DFT results

W2Mo2S5Se3 (P3m1), Sb substituting for S (site 4 of 5), 1 in 15; r2SCAN+D3(BJ); a-axis length 3.231 Å; lattice parameter c 25.41 Å; mean dopant–neighbour distance over the 3 closest atoms 2.741 Å; volumetric strain based on volume per atom 1.575 %
trigonal Pd6Ge2Si (P3), Al on the Ge site (9-fold site), 1 in 6; GGA-PBEsol; a-axis length 6.587 Å; lattice parameter c 3.476 Å; mean dopant–neighbour distance over the 9 closest atoms 2.524 Å; volumetric strain based on volume per atom -0.138 %